amorphous SiO2 with 4.1 OH per nm², band of the symmetric C-H stretch of CH3 bonded to C (the lower in wavenumber of 2 such; one mode per cell) at the reacting site before the step (O)2Hf(NEtMe)2* + H2O → (O)2Hf(NEtMe)(OH)* + HNEtMe (earlier: Hf(NEtMe)4 binds at O-H and loses NEtMe as HNEtMe, then the grafted group loses NEtMe as HNEtMe to another O-H), 1.5 nm² cell by PBEsol (remark: such values missed their lab check in r2SCAN+rVV10; one small patch, and a learned potential made the glass) -> vibrational frequency in the harmonic approximation 2921 cm⁻¹
exchange reaction Si(CH3)3(N(CH3)2) (g) + SiCl(CH3)3 (g) → SiCl(CH3)2(N(CH3)2) (g) + Si(CH3)4 (g) by r2SCAN-D4//ωB97X-D3(BJ) (remark: not checked against measurements) -> 298 K enthalpy of the transition structure for elementary step 2 of 2 on the singlet PES relative to infinitely separated reactants 197.3 kJ mol⁻¹
transition state of the gas-phase ligand exchange Ir(acac)(cod) + BCl3 → Ir(cod)Cl + BCl2OC(CH3)(CHC(CH3)(O)), singlet path, step 1 of 2; acac: acetylacetonate, cod: 1,5-cyclooctadiene by ωB97X-D3(BJ) -> B–O separation for the bond created by the reaction 2.19 Å, Mayer bond order of the new B–O bond made by the reaction 0.21
interstitial hydrogen at the (114)/[1-10] symmetric tilt boundary in MoSi2 (C11b structure), solute concentration at the boundary of 1 atom/0.81 nm² by RPBE (remark: not checked against measurements; the fracture surfaces are metastable) -> Δ(2γ_int) per solute atom in the Rice-Wang model, solute at its most stable site on either fracture surface (negative = embrittling) -0.83 eV
Cs adatom on free-standing 1H-phase MoS2 monolayer with three missing S columns about a single ring by r2SCAN+rVV10 (remark: this method missed its lab check) -> E_bind at the most favourable binding site, free-atom reference, positive when bound 3.66 eV, ETS − E_free atom for penetration through the sheet 2.42 eV, adsorption energy at the most stable site relative to bulk Cs, negative if more stable than the bulk -2.89 eV, energy relative to bulk Cs at the transition state for passing through 3.20 eV, most favourable site energy, adatom on the perfect sheet taken as zero -1.49 eV, energy difference between the penetration transition state and an adatom on the pristine sheet, positive if the transition state is higher 4.60 eV
reaction Ni(CH2CHCH2)Cp(g) + 2 chd(g) → Ni(s) + 10/3 C6H6(g) + 3 H2(g), chd: 1,3-cyclohexadiene by ωB97M-V with measured sublimation enthalpies (remark: this method missed its lab check) -> change in enthalpy on reaction, ΔH, at 298 K -2.45 eV
solid Mo(C5H8N2)(CO)5 (C5H8N2 has SMILES Cn1[c-][n+](C)cc1), molecular crystal, space group Cc, 4 formula units per primitive cell, hypothetical packing copied from the Cr analogue by r2SCAN-D4//rev-vdW-DF2 (remark: the same calculation in rev-vdW-DF2 missed its lab check on differences between like compounds) -> ΔE_sub (static, no vibrations) 106.9 kJ mol⁻¹, ΔH_sub(298 K) 101.4 kJ mol⁻¹, D4 dispersion contribution to the static sublimation energy 59.6 kJ mol⁻¹
bilayer of H-WSeTe (Se-W-Te from the bottom) in AbA CaC stacking, site letters run upward through the stack, cations lowercase and anions uppercase by rev-vdW-DF2 with spin-orbit coupling (remark: not checked against measurements) -> valence-band maximum (VBM) at K vs. vacuum above the slab -3.957 eV, layer-projected weight of the valence band maximum (VBM) on layer 1 from the bottom 98 %, layer-projected weight of the valence band maximum (VBM) on layer 2 from the bottom 2 %, EC − E_vac,top at 0.58 of the Γ→K path -3.500 eV, fraction of the CBM state localized on layer 1 from the bottom 8 %, fraction of the CBM state localized on layer 2 from the bottom 92 %
reaction Rh(EtCp)(chd)(g) + 13 HCOOH(g) → Rh(s) + 26 CO(g) + 43/2 H2(g), chd: 1,3-cyclohexadiene by ωB97M(2) with measured sublimation enthalpies (remark: the same calculation in ωB97M-V missed its lab check) -> change in enthalpy on reaction, ΔH, at 298 K 20.02 eV
MgAl2O4 glass, one H2O molecule by r2SCAN on r2SCAN+rVV10 geometries (remark: not checked against measurements; a learned potential made the glass; for the intact gas, which may also react with the glass; may be too low, as a cell with no path isn't counted; in some cells the gas reacts beyond the saddle) -> median Ea for permeation (highest transition state on the easiest route through the glass vs. the free gas, n = 2 cells) 2.40 eV, 2-cell median of the bottleneck energy on the easiest diffusion path through the glass, relative to the most stable site 2.55 eV
zinc-blende ZnS(110), with one H2S for each top Zn, a third of them split into SH and H, surface S atom (bonded to 2 H; donating an H bond to S; 1.6 Å above the adsorbate-free surface's top heavy atom) beside reacted aniline (bonded to the surface, from which H2S came loose), coverage 0.82 per nm² by PBEsol ΔSCF on r2SCAN+rVV10 geometries (remark: its lab check passed, but had no case like this; the surface is metastable, as it has a lower form; other products may be lower) -> binding energy Eb of the sulfur 2p3/2 level with respect to the vacuum level of the surface without adsorbates (calibrated to one measured line) 168.15 eV, S 2p3/2 CLS relative to the substrate component 1.68 eV
hydroxylated α-Al2O3(0001) surface with 15.3 bridging OH groups per nm², ordered monolayer of the aminosilane C15H36N2Si (O-H* + R-SiMe2(NMe2) → O-SiMe2R* + HNMe2, R = 11-aminoundecyl) by optB88-vdW on rev-vdW-DF2 geometries (remark: not checked against measurements; a small difference, which magnifies errors) -> ΔE per added molecule (2.04 → 2.56 molecules/nm², ΔE < 0 favorable) -1.3 eV, ΔE per added molecule (2.56 → 3.41 molecules/nm², ΔE < 0 favorable) 1.9 eV
chd adsorbed on Ru(0001) precovered with 3.1 Me-amd per nm², 1.59 nm² cell, Me-amd: N,N'-dimethylacetamidinate, chd: 1,3-cyclohexadiene by optB88-vdW//rev-vdW-DF2 (remark: the same calculation in rev-vdW-DF2 missed its lab check on clean surfaces; the clean surface's cell may differ in width; it binds differently on the clean surface) -> change in adsorption energy relative to the clean surface (positive = weaker binding) 1.69 eV
a single Zn adatom at an A step (with a square microfacet) of Zn(0001) by transition-state theory on RPBE with r2SCAN+rVV10's prefactor (remark: the same calculation in r2SCAN+rVV10 missed its lab check on barriers; the prefactor is assumed, and may be tenfold off) -> single-path rate of adatom descent at the step via atomic exchange at 25 °C 1.1e+09 s⁻¹, single-path rate of adatom descent at the step via atomic exchange at 100 °C 4.1e+09 s⁻¹, single-path rate of adatom descent at the step via atomic exchange at 250 °C 1.8e+10 s⁻¹
ZrHfO4 (Pc, monoclinic), Zn_Hf center, spin state with total moment 1 μB for defect charge -1 and 0 μB for defect charge -2 by DD-r2SCAN (remark: one charge is never the lowest (negative U)) -> mass-weighted displacement ΔQ between charge states -1 and -2 3.12 amu^½ Å, max. atomic displacement, -1/-2 0.22 Å
an O vacancy with added 2 F near the interface of SiO2 on the polar faces of 4H-SiC, 3.1 Å into the amorphous SiO2 from interface 1, the Si face, (0001), of 4H-SiC against SiO2 by HSE06 (remark: one site in one model; shallow levels aren't counted; its depth differs with its charge) -> charge state stable throughout the bandgap of 4H-SiC 0.00 e